First-principles data

Crystal; System; Functional; Remark; ¹⁷O quadrupolar coupling constant C_Q [MHz]
a-InGaZnO4 obtained at a quenching rate of 3 K ps⁻¹; "O atom (bonded to 1 In and 2 Ga; 2.69 Å from the defect) at an O vacancy holding one H (charge +1; as H on metal; the missing O was bonded to 2 In and 1 Zn; nearest metals Zn at 2.1 Å, In at 2.1 Å, In at 2.1 Å, Ga at 3.0 Å and Zn at 3.5 Å)"; LAK on r2SCAN geometries; "such values missed their lab check; a learned potential made the glass"; 4.27